Crystal	Space group	Functional	Result	lab value
Sr$_3$Al$_2$(SeO$_3$)$_6$	R-3c	r2SCAN shifted to the HSE06 gap	zero-frequency electronic refractive index 1.80; ε$_∞$ 3.24; index of refraction at 589 nm 1.83; birefringence Δn at long wavelengths 0.133; birefringence Δn at 589 nm 0.143; ν$_d$ 41	-
RbNaPaBr$_6$	P-31c	r2SCAN+rVV10 shifted to the HSE06 gap	zero-frequency electronic refractive index 1.67; ε$_∞$ 2.77; index of refraction at 589 nm 1.69; birefringence Δn at long wavelengths 0.004; birefringence Δn at 589 nm 0.004; ν$_d$ 39	-
Tl$_3$BiF$_6$	C2/m	r2SCAN shifted to the HSE06 gap	zero-frequency electronic refractive index 1.83; ε$_∞$ 3.35; index of refraction at 589 nm 1.88; birefringence Δn at long wavelengths 0.017; birefringence Δn at 589 nm 0.021; ν$_d$ 24	-
lovozerite-type Na$_8$ZrSi$_6$O$_{18}$	-	r2SCAN shifted to the HSE06 gap	zero-frequency electronic refractive index 1.59; ε$_∞$ 2.51; index of refraction at 589 nm 1.60; birefringence Δn at long wavelengths 0.009; birefringence Δn at 589 nm 0.009; ν$_d$ 61	-
SrAu2O2	I41/amd	r2SCAN shifted to the HSE06 gap + SOC	zero-frequency electronic refractive index 2.54; ε$_∞$ 6.47; index of refraction at 589 nm 2.85; birefringence Δn at long wavelengths 0.049; birefringence Δn at 589 nm 0.143; direct absorption onset at α = 1 μm⁻¹ 1.85 eV	-
PbZrO3	I4/mcm	r2SCAN shifted to the HSE06 gap	zero-frequency electronic refractive index 2.39; ε$_∞$ 5.69; index of refraction at 589 nm 2.48; birefringence Δn at long wavelengths 0.030; birefringence Δn at 589 nm 0.024; ν$_d$ 19	PbZrO3 (Pbam): refractive index 2.18 (at 589 nm, middle principal value), electronic permittivity 4.8
RbCdP	P6$_3$/mmc	r2SCAN+rVV10 shifted to the HSE06 gap	zero-frequency electronic refractive index 2.78; ε$_∞$ 7.74; index of refraction at 589 nm 2.88; birefringence Δn at long wavelengths 0.836; birefringence Δn at 589 nm 0.726; direct absorption onset at α = 1 μm⁻¹ 1.03 eV	-
MnNbO4	P2/c	r2SCAN+U shifted to the HSE06 gap	zero-frequency electronic refractive index 2.42; ε$_∞$ 5.85; index of refraction at 589 nm 2.72; birefringence Δn at long wavelengths 0.245; birefringence Δn at 589 nm 0.527; direct absorption onset at α = 1 μm⁻¹ 2.08 eV	-
calcite-type scandium borate	-	r2SCAN shifted to the HSE06 gap	zero-frequency electronic refractive index 1.82; ε$_∞$ 3.32; index of refraction at 589 nm 1.84; birefringence Δn at long wavelengths 0.059; birefringence Δn at 589 nm 0.061; ν$_d$ 52	refractive index 1.872 (calcite type, in the basal plane)
AgNb(AsO4)2	P-3m1	r2SCAN shifted to the HSE06 gap	zero-frequency electronic refractive index 1.94; ε$_∞$ 3.75; index of refraction at 589 nm 1.99; birefringence Δn at long wavelengths 0.071; birefringence Δn at 589 nm 0.075; ν$_d$ 26	-
reppiaite (Mn$_5$V$_2$O$_8$(OH)$_4$)	-	r2SCAN+U shifted to the HSE06 gap	zero-frequency electronic refractive index 2.05; ε$_∞$ 4.18; index of refraction at 589 nm 2.15; birefringence Δn at long wavelengths 0.026; birefringence Δn at 589 nm 0.038; ν$_d$ 11	refractive index 1.803 (at 589 nm, least principal value)
RbAm(CO3)2	C2/c	r2SCAN shifted to the HSE06 gap	zero-frequency electronic refractive index 1.66; ε$_∞$ 2.75; index of refraction at 589 nm 1.68; birefringence Δn at long wavelengths 0.104; birefringence Δn at 589 nm 0.115; ν$_d$ 33	-